DFT results

At the RPBE//r²SCAN+rVV10 level, the reaction Zr* + F* + SiBr4(g) → ZrBr* + SiFBr3(g) at a top Zr atom (originally bonded to 6 F) on amorphous ZrF4 (1.39 nm² cell) (remark: not checked against measurements; one site of one small amorphous model) shows a ΔE$_{uptake}$ of the ligand of -0.10 eV.